First-principles data

When F-43m ZnTe(111)B on R-3c Al2O3(0001), fit 2 is calculated with r2SCAN+rVV10, the work of separation is 1.08 J/m², the shortest distance across is 1.99 Å and the interface dipole is 0.570 eV.

When cubic Cs2TeCl6(100)/tetragonal SrMoO4(001) is calculated with r2SCAN+rVV10, the work of separation is 0.235 J/m², the shortest distance across is 3.04 Å and the interface dipole is -0.949 eV.

We ran r2SCAN+rVV10 on P6/mmm YSi2(10-11) on P42/mnm TaO2(100) and found that its work of separation is 1.14 J/m², its shortest distance across is 1.68 Å and its contact potential is -0.246 eV.

We ran r2SCAN+rVV10 on tetragonal GeO2(110)/tetragonal AlInP2(100) [zincblende (110)] and found that its work of separation is 1.09 J/m², its shortest distance across is 1.72 Å and its interface dipole is 1.27 eV.

When cubic MgO(100)/tetragonal SnO(001) is calculated with r2SCAN+rVV10, the work of separation is 0.286 J/m², the shortest distance across is 3.53 Å and the interface dipole is -0.331 eV.

When Fddd Sc2Se3(001) on Fd-3m Si(110) is calculated with r2SCAN+rVV10, the work of separation is 1.40 J/m², the shortest distance across is 2.38 Å and the interface dipole is -0.789 eV.

When tetragonal TiSb2(110)/cubic BeS(110) is calculated with r2SCAN+rVV10 (remark: this method failed a lab check: work of separation), the work of separation is 0.651 J/m².

We ran r2SCAN+rVV10 on tetragonal CuGaTe2(110)/tetragonal CuInTe2(110) and found that its work of separation is 0.956 J/m², its shortest distance across is 2.57 Å and its interface dipole is 0.0681 eV.

We ran r2SCAN+rVV10 on monoclinic Nb2O5(100)/monoclinic SnNb2O6(100) and found that its work of separation is 0.495 J/m², its shortest distance across is 2.55 Å and its interface dipole is 0.481 eV.

We ran r2SCAN+rVV10 on orthorhombic PbZrO3(001)/cubic BeTe(110) and found that its work of separation is 0.681 J/m², its shortest distance across is 1.51 Å and its interface dipole is -0.921 eV.

When R-3c LaAlO3(10-14) on P-4m2 Si3Ge(112) [diamond structure (110)] is calculated with r2SCAN+rVV10, the work of separation is 2.08 J/m², the shortest distance across is 1.74 Å and the interface dipole is -2.56 eV.

We ran r2SCAN+rVV10 on cubic BN(110)/trigonal SrMg2N2(0001) and found that its work of separation is 1.07 J/m², its shortest distance across is 1.44 Å and its interface dipole is 2.11 eV.

When trigonal MgI2(0001)/orthorhombic HfGeTe4(010) is calculated with r2SCAN+rVV10, the work of separation is 0.154 J/m², the shortest distance across is 3.75 Å and the interface dipole is -0.129 eV.

We ran r2SCAN+rVV10 on tetragonal BaCu2O2(001)/cubic GaP(110) and found that its work of separation is 1.06 J/m², its shortest distance across is 1.88 Å and its interface dipole is -1.72 eV.

When SrHfO3(001) with a Pt(001) overlayer is calculated with r2SCAN+rVV10 (remark: this method failed a lab check: a work of adhesion's change between two substrates), the work of separation is 1.68 J/m², the work of adhesion (at most twice the metal's surface energy) is 1.68 J/m² and the contact angle is 109 degrees.

We ran r2SCAN+rVV10 on hexagonal Ti(10-11)/cubic Li2O(111) (remark: this method failed a lab check: work of separation) and found that its work of separation is 1.05 J/m².

We ran r2SCAN+rVV10 on cubic RhSi(100)/cubic NaBr(100) (remark: this method failed a lab check: work of separation) and found that its work of separation is 0.420 J/m².

We ran r2SCAN+rVV10 on rhombohedral Bi2Te2S(0001)/monoclinic AlNbO4(001) and found that its work of separation is 0.283 J/m², its shortest distance across is 3.38 Å and its interface dipole is -0.0230 eV.

When cubic Ir(100)/tetragonal Mo2B(001) is calculated with r2SCAN+rVV10, the work of separation is 7.05 J/m², the shortest distance across is 2.60 Å and the contact potential is 0.760 eV.

We ran r2SCAN+rVV10 on cubic TaN(100)/cubic KCl(100) (remark: this method failed a lab check: work of separation) and found that its work of separation is 0.464 J/m².

We ran r2SCAN+rVV10 on cubic LaB6(111)/tetragonal Mo2N(001) and found that its work of separation is 2.24 J/m², its shortest distance across is 1.58 Å and its contact potential is 0.0851 eV.

We ran r2SCAN+rVV10 on tetragonal HfH2(101)/hexagonal AlN(11-20) (remark: this method failed a lab check: work of separation) and found that its work of separation is 1.68 J/m².

When hexagonal Ti2AlN(0001)/hexagonal AlN(0001)A, lattice match 3 is calculated with r2SCAN+rVV10 (remark: this method failed a lab check: work of separation), the work of separation is 4.70 J/m².

When cubic SrCl2(110)/cubic AlP(110) is calculated with r2SCAN+rVV10, the work of separation is 0.448 J/m², the shortest distance across is 2.27 Å and the interface dipole is -2.17 eV.

We ran r2SCAN+rVV10 on cubic Pt(100)/cubic NbC(100) and found that its work of separation is 3.60 J/m², its shortest distance across is 2.08 Å and its contact potential is 2.08 eV.

When orthorhombic CrB(010)/cubic MgO(100), lattice match 2 is calculated with r2SCAN+rVV10 (remark: this method failed a lab check: work of separation), the work of separation is 1.02 J/m².

We ran r2SCAN+rVV10 on cubic Ag(110)/cubic MgAl2O4(110) (remark: this method failed a lab check: work of separation) and found that its work of separation is 0.864 J/m².

When monoclinic ZnSiO3(110)/rhombohedral AlF3(01-12) is calculated with r2SCAN+rVV10, the work of separation is 1.18 J/m², the shortest distance across is 1.77 Å and the interface dipole is -1.79 eV.

When Cmcm CaSO4(100) on P42/nmc HfO2(101) is calculated with r2SCAN+rVV10, the work of separation is 1.10 J/m², the shortest distance across is 2.13 Å and the interface dipole is -0.0145 eV.

When I-42d MgGeAs2(100) on P4/nmm ThOSe(001) is calculated with r2SCAN+rVV10, the work of separation is 0.621 J/m², the shortest distance across is 2.84 Å and the interface dipole is 0.0614 eV.

When P4/nmm BiOCl(001) on F-43m GaP(110), fit 2 is calculated with r2SCAN+rVV10, the work of separation is 0.193 J/m², the shortest distance across is 3.39 Å and the interface dipole is -0.0956 eV.

When P63/mmc Al5C3N(0001) on I4/mmm Sr2TiO4(001) is calculated with r2SCAN+rVV10, the work of separation is 1.20 J/m², the shortest distance across is 1.85 Å and the interface dipole is 2.99 eV.